Within RPBE//rev-vdW-DF2, the reaction AlF3* → AlF2* + F* on Al-terminated Al3Ta(110) (remark: the top lies below the separated reactants or products) is found to have a forward barrier Ea,fwd, referenced to the adsorbed reactant of 0.73 eV and an apparent activation barrier, referenced to the gas-phase reactant of -1.08 eV.